First-principles data

We ran scalar-relativistic r²SCAN on a neutral P atom interacting with a neutral K atom in vacuum (lowest electronic state found, relative to the separated-atom limit) (remark: not checked against measurements) and found that its interaction energy ΔE_int at 0.15 Å is 10121.3 eV, its interaction energy ΔE_int at 0.2 Å is 5811.7 eV, its interaction energy ΔE_int at 0.25 Å is 3673.8 eV, its interaction energy ΔE_int at 0.3 Å is 2524.1 eV, its interaction energy ΔE_int at 0.35 Å is 1796.0 eV and its interaction energy ΔE_int at 0.4 Å is 1271.8 eV.
When NiAs-type NbS (r2SCAN-relaxed structure) is calculated with HSE06 (remark: the lattice has imaginary phonons at 295 K in one or more functionals), the ballistic conductance per unit area across the (0001) plane is 0.856 ×10¹⁵ S/m², the ballistic conductance per unit area across the (10-10) plane is 0.995 ×10¹⁵ S/m², the ballistic conductance per unit area across the (11-20) plane is 0.999 ×10¹⁵ S/m² and the ballistic conductance per unit area across the (10-11) plane is 0.977 ×10¹⁵ S/m².
When interstitial H next to interstitial O in zinc-blende SiGe (space group F-43m) (an ordered alloy, charge 0, spin 1/2, about Cs symmetry, nucleus: O with 1 Si at 1.63 Å and 1 Ge at 1.85 Å, part of the defect, 2.6 Å from the atom with the most spin) is calculated with r²SCAN on HSE06 geometries (remark: this charge is never the stable one), the N↑ − N↓ in the atom's Voronoi cell is 0.046 electrons.
When EtCOOH adsorbed on bare α-Al2O3(0001) (molecular adsorption, coverage 0.73 nm⁻²) is calculated with r²SCAN+rVV10 (remark: at best metastable, as a reacted form is lower in r2SCAN+rVV10), the binding energy to the surface (negative if bound) is -1.77 eV.
When IrAl (CsCl prototype), Σ3 (111)[1-10] symmetric tilt grain boundary, Ti on Ir site (preferred segregation site, areal solute density 1/0.62 nm⁻²) is calculated with r²SCAN, the shortest Ti–Al interatomic distance involving the solute is 2.65 Å, the shortest Ti–Ir interatomic distance involving the solute is 2.67 Å, the Bader charge of the titanium solute is 1.34 e, the Hirshfeld magnetic moment on the Ti solute atom is 0.00 Bohr magnetons and the titanium solute atomic volume from Voronoi analysis is 14.5 Å³.
When the gas-phase dissociative electron attachment e⁻ + AlMe(NH2)2 → Al(NH2)2 + CH3⁻ is calculated with B2GP-PLYP-D3(BJ)//ωB97X-D3(BJ) (remark: not checked against measurements), the 0 K thermochemical threshold energy is 3.61 eV.
We ran B2GP-PLYP-D3(BJ)//ωB97X-D3(BJ) on the gas-phase electron-impact dissociative ionization OsO2F + e⁻ → F⁺ + OsO2 + 2e⁻ (remark: not checked against measurements) and found that its 0 K thermochemical threshold energy is 22.41 eV.
When the reaction Zn-O-H* + HfCl4 → Zn-O-HfCl3* + HCl (next cycle's ligand exchange; following O-H* + ZnMe2 → O-ZnMe* + CH4 and then O-ZnMe* + H2O → O-Zn(OH)* + CH4; the grafted Zn is bonded to one O and one OH of the surface) on low-cristobalite SiO2(101) with 4.9 single silanol groups per square nanometre (in-plane supercell area 1.63 nm²) is calculated with transition-state theory on rev-vdW-DF2//r²SCAN+rVV10 (remark: r2SCAN+rVV10 missed its lab check on barriers; the products lie above the transition state), the log10 k_ads→TS (k in s⁻¹) at 100 °C is -1.7, the log10 k_ads→TS (k in s⁻¹) at 200 °C is 1.5, the log10 k_ads→TS (k in s⁻¹) at 300 °C is 3.6 and the log10 k_ads→TS (k in s⁻¹) at 400 °C is 5.0.